Simulation summary

formula, space group, case, functional, remark, ¹⁷⁷Hf isotropic hyperfine parameter a_iso [MHz], dipolar ¹⁷⁷Hf hyperfine coupling constant T (A∥ = a_iso + 2T) [MHz]
monoclinic HfO2, "P21/c, monoclinic", "La-on-Hf substitution paired with a C-on-O substitution (La_Hf–C_O), charge -2, spin 1/2, on the O site with 4 Hf at a mean 2.20 Å, about C1 symmetry, nucleus: Hf with 6 O at 2.09 to 2.26 Å and 1 C at 2.20 Å, 2.2 Å from the atom with the most spin", DD-PBE0 on HSE06 geometries, the isotropic part lacks core polarization, -21.6, 0.85